ωB97M-V//ωB97X-D3(BJ) predicts that the CF3O + H⁺ dissociation channel of isolated CF3OH⁺ (parent molecule: trifluoromethanol) (remark: not checked against measurements) has a dissociation energy at 0 K of 5.63 eV.
optB88-vdW//rev-vdW-DF2 gives SiH(CH3)2* → SiHCH3* + CH3* on Cu(111) (remark: the same calculation in rev-vdW-DF2 missed its lab check) an activation barrier from the adsorbed reactant of 1.33 eV.
r²SCAN-D4//ωB97X-D3(BJ) predicts that the reactant adduct in the vapor-phase ligand-exchange step AlF3 + AlH(CH3)2 → AlHF2 + Al(CH3)2F (singlet) (remark: not checked against measurements) has an enthalpy at 298 K relative to the separated reactants of -167.1 kJ/mol.
r²SCAN-D4//ωB97X-D3(BJ) predicts that the gas-phase electron-impact dissociative ionization e + NbCl5(NH3) → NbCl4(NH3)⁺ + Cl + 2e (remark: not checked against measurements) has a thermochemical threshold energy at 0 K of 10.33 eV.
r2SCAN gives B32 LiAl(110) with a flat, clean surface (primitive surface cell) a relaxation of the top interlayer spacing (negative if it contracts) of 2.7 %.
PBE0-D3(BJ)//ωB97X-D3(BJ) gives the gas-phase dissociative ionization e⁻ + WOCl4(OMe2) → WOCl4⁺ + Me2O + 2 e⁻ (remark: not checked against measurements) a thermochemical threshold energy at 0 K of 10.89 eV.
rev-vdW-DF2 gives CH3O overlayer on Ru(10-11) (0.93 nm² cell) (remark: lies above a mixture of thinner and denser layers in rev-vdW-DF2) a work function (11.9 per nm²) of 3.40 eV and a mean Bader charge per adsorbate (11.9 per nm²) of -0.49 e.
PBEsol gives a random distribution of B on the Si sublattice of nickel monosilicide in Pnma (3.1 per 100 lattice sites, or 6% of the Si sites) a shortest distance from B to the nearest B of 2.61 Å, a shortest distance from B to the nearest Si of 2.44 Å, a shortest distance from B to the nearest Ni of 2.04 Å, a shortest distance from Si to the nearest Si of 2.55 Å, a shortest distance from Si to the nearest Ni of 2.23 Å and a shortest distance from Ni to the nearest Ni of 2.46 Å.